orthorhombic LiAg<sub>3</sub>Bi<sub>4</sub>Zr<sub>2</sub>O<sub>8</sub>Se<sub>4</sub> (C222) | r²SCAN (remark: doubtful: the cell and its end members may not have kept one structure) | E<sub>mix</sub> (ref. Li<sub>2</sub>Bi<sub>2</sub>ZrO<sub>4</sub>Se<sub>2</sub> and Ag<sub>2</sub>Bi<sub>2</sub>ZrO<sub>4</sub>Se<sub>2</sub>, both I4/mmm) 3.691 meV atom⁻¹